DFT results

ordered Hf$_{0.5}$Ti$_{0.25}$Zr$_{0.25}$O$_{2}$ in I$\bar{4}$, neutral zirconium-on-hafnium antisite defect (Zr$_{Hf}$) (8-fold site), simulation box of 48 atoms by AM05 -> calculated maximum bandgap in the neighbourhood of the Fermi energy 3.390 eV, calculated occupied-unoccupied gap 3.390 eV
MgHg3O2S2 in C2 by MACE-MPA-0+D3(BJ) (machine-learned potential) -> atomic volume 20 Å^3/atom